Simulation summary

With HISS, we obtain for V_O–Cl complex near the a-HfO2/a-SiO2 interface (at a depth of 5.5 Å in amorphous HfO2 from interface 1) (remark: one site in one model; the glass itself may hold the carrier; includes a wider rearrangement of the stack; its depth differs with its charge; the same calculation in HSE06 missed its lab check) a (0/-1) charge transition level above the a-HfO2 VBM of 5.83 eV.